Computed values

CsKAl2Pb2 [No. 99], on the lattice of CsKIn2Pb2 by r2SCAN -> density of states within about 0.2 eV of the Fermi level 0.330 states/eV per atom
AgMnZnAsTe4 [No. 82], on the lattice of AgLiMnAsTe4 by r2SCAN -> largest spin moment on one atom 4.327 μB
Cu4Si [No. 87], +1% uniaxial strain along [110], other dimensions held by OFR2 -> density of states within about 0.2 eV of the Fermi level 0.259 states/eV per atom
In4GaP2Sb3 [No. 5] by PET-OMat-S (machine-learned potential) -> bulk modulus 55 GPa
ZnRhCo2C [P4/mmm] by LDA (remark: doubtful: it includes the strain energy of another functional's geometry) -> formation energy -0.06 eV/atom
In3Ga2P5 [No. 123] by PBEsol -> formation energy 0.08 eV/atom
Mn3MoO6 [No. 148] by r²SCAN+rVV10 -> volume 11.4 Å³/atom
Zn2SiO4 (zinc silicate) [No. 139] by RPA@r²SCAN (remark: doubtful: it includes the strain energy of another functional's geometry) -> formation energy -1.89 eV/atom [measured: Zn2SiO4 (R-3): formation enthalpy = -1636.7 kJ/mol, or -2.4233 eV/atom (298 K)]